According to r2SCAN shifted to the HSE06 gap, Sr4IrO6 (R-3c) has a refractive index at 589 nm (across c) of 1.21 and a refractive index at 589 nm (along c) of 1.78.
According to r2SCAN+U, sodium manganese ruthenium oxide (Na₂MnRuO₆) (P2₁/c, no. 14) has a resistivity times mean free path along worst axis of 25.7 ×10⁻¹⁶ Ω m² and a spin polarisation of current of -71 %.
At the r²SCAN level, Ba₂Ta₂TeO₁₀ (Pbca, no. 61) shows a bulk modulus of 85 GPa.
At the r²SCAN level, TlMnSe2 (R-3m) shows a site moments (Mn) of 4.05 μB and a site moments (Se) of -0.12 μB.
According to r²SCAN, intermetallic Ir₂AuIn₄ (R-3m, no. 166) has an interband ε2 (0.5 eV) of 71, an interband ε2 (0.75 eV) of 45, an interband ε2 (1 eV) of 34, an interband ε2 (1.25 eV) of 27, an interband ε2 (1.5 eV) of 21 and an interband ε2 (2 eV) of 17.
At the r2SCAN+rVV10 level, cesium potassium cadmium iodide (CsKCdI₄) (P2₁/m, no. 11) shows a mean Bader basin volume (Cs) of 41.4 Å³, a mean Bader basin volume (K) of 23.6 Å³, a mean Bader basin volume (Cd) of 22.2 Å³ and a mean Bader basin volume (I) of 56.3 Å³.
At the r2SCAN+U level, Mn3O5F (P-1) shows an elastic constant (C45) of 30.6 GPa, an elastic constant (C46) of 11.5 GPa and an elastic constant (C56) of 35.1 GPa.
According to r²SCAN, intermetallic Ca₃Zn₄Al₂ (C2/m, no. 12) has a resistivity times mean free path along worst axis of 23.9 ×10⁻¹⁶ Ω m².
According to r²SCAN, strontium rhodium copper germanide (Sr₂RhCu₃Ge₄) (P-4m2, no. 115) has a states at the Fermi level of 0.47 per eV per atom.
At the r²SCAN level, ZnGa2Bi2 (P4/mbm) shows a states at the Fermi level per eV per atom of its element (Zn 3d) of 0.007, a states at the Fermi level per eV per atom of its element (Ga 4s) of 0.092, a states at the Fermi level per eV per atom of its element (Ga 4p) of 0.46, a states at the Fermi level per eV per atom of its element (Bi 6s) of 0.037 and a states at the Fermi level per eV per atom of its element (Bi 6p) of 0.49.
According to r²SCAN, Ca2Pd4Ge3As (P-4m2) has a nearest neighbours (Pd–Ge) of 2.46 Å, a nearest neighbours (Pd–As) of 2.54 Å and a nearest neighbours (Ca–Pd) of 3.29 Å.
According to r²SCAN, intermetallic Mg₆Au₅Zn (Immm, no. 71) has a states at Fermi level with spin-orbit coupling of 0.27 per eV per atom.